Calculated properties

Ti-site Pb in D019 trititanium aluminide (8.33% Pb substitution) was studied in HSE06, where its theoretical gap between the highest occupied and lowest unoccupied levels equals 0.000 eV.

Within rev-vdW-DF2, neutral In on the Al site (next to 4 P) in monoclinic In5Al2P4Sb3 [Cm] (42-atom simulation cell) is found to have a theoretical gap between the highest occupied and lowest unoccupied levels of 0.000 eV.

O-site N (next to 1 Co, 1 Cu and 2 Ni) in orthorhombic CuCoNiO4 [Imma] (1 of 16 replaced) was studied in r²SCAN+rVV10, where its theoretical gap between the highest occupied and lowest unoccupied levels equals 0.000 eV.

Within LDA, Co substituting for Ge in Cu2ZnGeTe4 [I-4] (1 in 4) (remark: doubtful: the moment doesn't fit the electron count, so bands are partly filled on this k-mesh) is found to have a theoretical gap between the highest occupied and lowest unoccupied levels of 0.000 eV.

N substituting for O (site 1 of 4) in HfVO4 [C2/m] (1 in 24) was studied in HSE06, where its theoretical gap between the highest occupied and lowest unoccupied levels equals 3.017 eV, its total magnetic moment per cell equals 5 Bohr magnetons and its largest single-site spin moment (m_max) equals 0.793 Bohr magnetons.

Ti-site Cd (3-fold site) in hexagonal Ti4AlN3 [P63/mmc] (12.5% Cd substitution) was studied in PBEsol, where its theoretical gap between the highest occupied and lowest unoccupied levels equals 0.000 eV.

Within LDA, S-site Br (site 2 of 3) in trigonal ordered W0.5Mo0.5S1.5Se0.5 [P-3m1] (1 of 18 replaced) is found to have a theoretical gap between the highest occupied and lowest unoccupied levels of 0.000 eV.

Within DD-PBE0, vanadium-site Ti in tetragonal K3VO8 [I-42m] (1 of 4 replaced) is found to have a theoretical gap between the highest occupied and lowest unoccupied levels of 1.852 eV, a total magnetic moment per cell of 1 Bohr magnetons and a largest single-site spin moment (m_max) of 0.136 Bohr magnetons.

A neutral As vacancy defect (site 2 of 2) in trigonal Al3PAsSb [P3m1] (48-atom simulation cell) was studied in r2SCAN, where its theoretical gap between the highest occupied and lowest unoccupied levels equals 0.000 eV.

A neutral Cd vacancy (site 2 of 5) in Cd5ZnS4Te2 [P3m1] (36-atom cell) was studied in PBEsol, where its theoretical gap between the highest occupied and lowest unoccupied levels equals 0.000 eV.

Within B3LYP, Te-site Sb (site 3 of 4) in rhombohedral Cd5ZnTe6 [R3] (1 of 12 replaced) is found to have a theoretical gap between the highest occupied and lowest unoccupied levels of 0.000 eV.

Within optB88-vdW, neutral Ta on the Nb site (site 2 of 3) in monoclinic ordered Ta0.25Nb0.75P [Cm] (24-atom simulation cell) is found to have a theoretical gap between the highest occupied and lowest unoccupied levels of 0.000 eV.

Within r²SCAN+D3(BJ), neutral Te on the Mo site (next to 2 S, 3 Se and 1 Te) in monoclinic ordered MoS0.5Se1.25Te0.25 [Pm] (24-atom simulation cell) is found to have a theoretical gap between the highest occupied and lowest unoccupied levels of 0.164 eV.

Within PBEsol, Cd-site In (site 2 of 2) in triclinic MgCd2Hg4Te7 [P1] (1 of 4 replaced) is found to have a theoretical gap between the highest occupied and lowest unoccupied levels of 0.000 eV.

Ga substituting for Ge in CuInGeO4 [Cc] (1 in 4) was studied in r2SCAN, where its theoretical gap between the highest occupied and lowest unoccupied levels equals 0.000 eV.

Within GW (G0W0 from r²SCAN), monoclinic tungsten(IV) chloride (WCl4) [C2/m] is found to have a theoretical gap between the highest occupied and lowest unoccupied levels of 1.438 eV.

In-site Ta in wurtzite indium(III) arsenide [P63mc] (12.5% Ta substitution) was studied in rev-vdW-DF2 (remark: doubtful: the moment doesn't fit the electron count, so bands are partly filled on this k-mesh), where its theoretical gap between the highest occupied and lowest unoccupied levels equals 0.000 eV.

Within LDA, S substituting for P in RuAsP [P2/m] (25% S) is found to have a theoretical gap between the highest occupied and lowest unoccupied levels of 0.000 eV.

Al-site Pb in tetragonal ordered AlAs0.5Sb0.5 [I-42d] (1 of 20 replaced) was studied in r2SCAN (remark: doubtful: a missing or small moment may come from starting with too little spin, or none), where its theoretical gap between the highest occupied and lowest unoccupied levels equals 0.000 eV.

As-site Te (site 1 of 3) in rhombohedral ordered GaP0.2As0.6Sb0.2 [R3m] (1 of 12 replaced) was studied in r²SCAN+rVV10, where its theoretical gap between the highest occupied and lowest unoccupied levels equals 0.000 eV.

A neutral O vacancy (next to 2 Ti) in Ba3Ti2MnO9 [P-3m1] (45-atom cell) was studied in DD-RSH-CAM, where its theoretical gap between the highest occupied and lowest unoccupied levels equals 0.000 eV, its total magnetic moment per cell equals 11 Bohr magnetons and its largest single-site spin moment (m_max) equals 3.630 Bohr magnetons.

Within HSE06, Mn substituting for Mo in RbMo3S3 [P63/m] (8.33% Mn) (remark: doubtful: the moment doesn't fit the electron count, so bands are partly filled on this k-mesh) is found to have a theoretical gap between the highest occupied and lowest unoccupied levels of 0.000 eV, a total magnetic moment per cell of 2 Bohr magnetons and a largest single-site spin moment (m_max) of 3.565 Bohr magnetons.

Si-site P in C40 tungsten silicide (1 of 18 replaced) was studied in r2SCAN, where its theoretical gap between the highest occupied and lowest unoccupied levels equals 0.000 eV.

Tl-site Sn in tetragonal Cu2TlInS4 [I-4] (1 of 4 replaced) was studied in PBEsol, where its theoretical gap between the highest occupied and lowest unoccupied levels equals 0.000 eV.

Hg-site Nb in stannite Cu2HgSiTe4 [I-42m] (1 of 5 replaced) was studied in optB88-vdW (remark: doubtful: the moment doesn't fit the electron count, so bands are partly filled on this k-mesh), where its theoretical gap between the highest occupied and lowest unoccupied levels equals 0.000 eV.

Within PBEsol, neutral Ti on the Be site in cubic BeTi [Pm-3m] (64-atom simulation cell) (remark: doubtful: the moment doesn't fit the electron count, so bands are partly filled on this k-mesh) is found to have a theoretical gap between the highest occupied and lowest unoccupied levels of 0.000 eV.

Within LC-ωPBE, Se substituting for Cl (2-fold site) in NbCl3I [C2/m] (1 in 18) is found to have a theoretical gap between the highest occupied and lowest unoccupied levels of 5.878 eV, a total magnetic moment per cell of 1 Bohr magnetons and a largest single-site spin moment (m_max) of 0.702 Bohr magnetons.

Within HSE06, PtPdTe2Se2 [P21/c] is found to have a theoretical gap between the highest occupied and lowest unoccupied levels of 0.000 eV.

A neutral O vacancy defect (site 4 of 4) in orthorhombic BaPbSn2O6 [Pmm2] (40-atom simulation cell) was studied in HSE06, where its theoretical gap between the highest occupied and lowest unoccupied levels equals 1.347 eV.

Within PBEsol, S-site Se (site 2 of 4) in trigonal HgZn2S2Te [P3m1] (25% Se substitution) is found to have a theoretical gap between the highest occupied and lowest unoccupied levels of 0.000 eV.

Within LDA, monoclinic ordered In0.375Ga0.125Al0.5Sb [Pm] is found to have a theoretical gap between the highest occupied and lowest unoccupied levels of 0.198 eV.

Within RS-DDH, a neutral Cu interstitial in Lu2GeSiO7 [Cm] (33-atom cell) is found to have a theoretical gap between the highest occupied and lowest unoccupied levels of 2.364 eV, a total magnetic moment per cell of 1 Bohr magnetons and a largest single-site spin moment (m_max) of 0.093 Bohr magnetons.